r²SCAN+rVV10//rev-vdW-DF2 run on Si2Cl6* → 2SiCl3* step on Si-terminated TaSi2(10-12) + 6.5 Br/nm², lateral cell area: 1.53 nm² (remark: the same calculation in rev-vdW-DF2 missed its lab check on clean surfaces' barriers; the surface itself rearranges; the layer rearranges into a higher form than its reference, and a lower one may exist; further bonds break past the saddle) finished: forward activation barrier from the adsorbed reactant = 3.71 eV, ETS − E(gas-phase reactant) = 3.22 eV, difference in gas-referenced transition-state energy between the covered and clean surfaces (covered − clean) = 2.85 eV
binary-encounter-Bethe (BEB) theory on G0W0 levels//ωB97X-D3(BJ) run on gaseous AlBr3(OMe2), name: tribromo(dimethyl ether)aluminium (remark: this method missed its lab check) finished: peak electron-impact total ionization cross section (TICS) = 23.1 Å²
HSE06 at r²SCAN's lattice run on Al1 N1, N_i–N_i center, charge +2, Cs symmetry, local vibrational mode: the 3rd highest of 4, mainly a stretch of N-N finished: harmonic wavenumber = 1206 1/cm
r²SCAN-D4/SMD//B3LYP-D4 run on the aqueous oxidation of the Si-Si bond of SiH-Si at a corner of a ten-atom cage cut from silicon and capped with H, as on a (111) face (a cluster model of silicon) by peracetic acid with HF, 3 further explicit waters, etchant at 1 mol/L, its parts already together, multistep oxidation (remark: this method missed its lab check) finished: free energy of the pre-reaction complex with respect to the isolated reactants at 25 °C = 26.2 kJ mol⁻¹, ΔG(INT) vs. separated reactants (adduct, 25 °C) = 98.4 kJ mol⁻¹, Gibbs free energy change from the separate reactants to transition state 2 (Si–O bond formation, Si–Si and O–O bond rupture, H transfer) at 25 °C = 84.8 kJ mol⁻¹, G_rel of the product complex (25 °C, reference: infinitely separated reactants) = -425.6 kJ mol⁻¹
r²SCAN-D4//ωB97X-D3(BJ) run on gaseous Cu(acac)(C2Me2), name: (acetylacetonato)(2-butyne)copper (remark: not checked against measurements; the double hybrid and the other functionals disagree) finished: adiabatic IE = 7.03 eV
PBEsol on r²SCAN geometries run on Ru1 Ti1 in Pm-3m, #221, Fe_Ru defect (remark: not checked against measurements) finished: defect formation energy of dissolved Fe, chemical potentials fixed by bulk Fe and bulk Ru = 0.67 eV
ωB97X-D3(BJ) run on gas-phase silylation reaction RuCl4 + SiH2Cl2 → Ru(SiHCl2)Cl3 + HCl (remark: a ground state's spin is unsure) finished: ΔrS(298 K, 1 bar) = 3.4 J/(mol K), zero-point energy difference (products minus reactants) = -4.2 kJ mol⁻¹
LDA on r²SCAN+rVV10 geometries run on Ba substituting for Al at the 180° domain wall on (11-20) in wurtzite AlN, inversion boundary with armchair structure, defects carrying charge -1, one in each 107 Å² of the wall plane (remark: not checked against measurements; uncorrected for its images' field, which can attract the wall) finished: energy difference between the two domains (absolute value) = 0.000 eV
PBEsol on r²SCAN geometries run on rearranged a-Si3N4 + F + NH system, one impact of a neutral 25 eV Br atom, normal incidence, aimed 0.1 Å from the highest Si atom, on a line passing 0.69 Å from an F 0.6 Å above the top and 0.10 Å from an Si 0.8 Å below the top, slab at 0 K, at the moment of greatest force on the projectile (remark: not checked against measurements; one trajectory, not a mean; a learned potential made the glass) finished: potential energy referenced to the undisturbed surface and a distant projectile = 4.58 eV
HSE06 at r²SCAN's lattice run on Ga1 Sb1, V_Sb–H_i center, charge 0, Cs symmetry, local vibrational mode: the highest of 3, mainly a stretch of Ga-H finished: harmonic vibrational frequency (64-site supercell, single k-point) = 1818 1/cm
PBEsol run on α-cristobalite SiO2(101) with a single-silanol density of 4.9 nm⁻², band of the O-H stretch of weakly hydrogen-bonded OH bonded to Si (the higher in wavenumber of 2 such; 3 modes per cell) at the reacting site before the step O-H* + MoOCl4 → O-MoOCl3* + HCl, A_cell = 1.6 nm² (remark: not checked against measurements; rough, from few k-points) finished: total in-plane IR intensity per cell (both components added) = 1200 km/mol
r2SCAN run on Ga1 N1, S_N–F_i center, charge 0, Cs symmetry, local vibrational mode: the 2nd highest of 7, mostly of atoms other than the defect's F (remark: may lie within the host's longitudinal optical band) finished: harmonic wavenumber = 780 1/cm